Compound	Space group	Case	Theory	Result
Sr2RhZn	R3m	neutral Zn vacancy, 28-atom cell	PBEsol	density of states within about 0.4 eV of the Fermi energy 0.587 states/eV per atom
Sn7Ge9	Cm	neutral Sn vacancy (site 4 of 7), 48-atom cell	PBEsol	density of states within about 0.4 eV of the Fermi energy 0.237 states/eV per atom
Sr2Ga3Al5	C222, #21	Ni_Al center (site 2 of 4), substitution level 1/15	r2SCAN	density of states within about 0.4 eV of the Fermi energy 0.237 states/eV per atom
Ti2TaSi6	C222	-	r2SCAN	density of states within about 0.4 eV of the Fermi energy 0.287 states/eV per atom; G_VRH 145.1 GPa; polycrystalline Young's modulus (Hill) 337.4 GPa; Poisson's ratio (Voigt–Reuss–Hill average) 0.163; isotropic aggregate VP 7.866 km s⁻¹; transverse wave speed cT in a polycrystalline solid 4.994 km s⁻¹